Calculated properties

## tetragonal Mg₂GeSiAs₄ (space group I-4)
MS1 results
heat of formation: -0.35 eV atom⁻¹

## SnS2 (space group R-3m), Hf substituting for Sn (site 2 of 2), 1 in 12
r²SCAN results
remark: doubtful: it includes the strain energy of another functional's geometry
substitutional energy: -3.37 eV

## rhombohedral In₃GaP₂Sb₂(11-20) (space group R3m), thickness t = 6.5 Å
r²SCAN+D3(BJ)-ATM results
EA: 4.47 eV

## rhombohedral Sc₂BiSe (space group R-3m), In incorporated on the Sc sublattice, sublattice concentration 1/14
vdW-DF2 results
electronic density of states near the Fermi level (within about 0.4 eV): 0.527 states/eV per atom

## rhombohedral Cd₄Se₃Te (space group R3m)
GGA-PBEsol results
mean atomic volume: 29.6 A^3/atom

## tetragonal Hf₂ZrNbN₄ (space group I-4m2), neutral N-site vacancy (next to 3 Hf, 1 Nb and 2 Zr), 32-atom simulation cell, with respect to the elemental phases
HSE results
remark: doubtful: it includes the strain energy of another functional's geometry
defect formation energy: 2.84 eV

## monoclinic PtSnNb₂S₈ (space group Pm), free-standing 2D crystal, thickness of 2 layers
r²SCAN results
work function φ: 5.94 eV

## Sc2Rh4ZnSn (space group R-3m)
PBEsol+DMFT results
largest persistent d-electron local moment in the paramagnet: 0.032 μB
maximum instantaneous local moment of a d shell: 1.147 μB

## monoclinic TaW₂MoSe₈ (space group Cm), neutral W-site vacancy (site 2 of 2), 24-atom simulation cell, with respect to the elemental phases
r²SCAN+D3(BJ)-ATM results
defect formation energy: 3.58 eV

## tetragonal NbW₂Mo₄(100) (space group I4mm), thickness t = 7.9 Å
r²SCAN results
work function φ: 3.97 eV

## ZrCu2Ga (space group P63/mmc), Hf substituting for Zr, 1 in 8
BEEF-vdW results
substitutional energy: 0.20 eV

## rhombohedral MnNi₂Al₄ (space group R-3m), Zn incorporated on the Ni sublattice, sublattice concentration 1/8
LDA results
remark: doubtful: it includes the strain energy of another functional's geometry
substitutional energy: 1.08 eV